DFT-PBE gives calcium platinum oxide (Ca₂Pt₃O₈) (space group R3̄m) an electron effective mass of 1.59 m_0.
PBE+D3(BJ) gives a nanosheet of hafnium zirconium tin sulfide (HfZr₂SnS₈) (space group Cm) (1 layer thick) an electron effective mass of 0.36 m_0.
DFT-r2SCAN gives scandium indium oxide (Sc₅InO₉) (space group Cm) an electron effective mass of 1.14 m_0.
GLLB-SC predicts that strontium calcium fluoride (Sr₂CaF₆) (space group P3̄m1) has an electron effective mass of 0.58 m_0.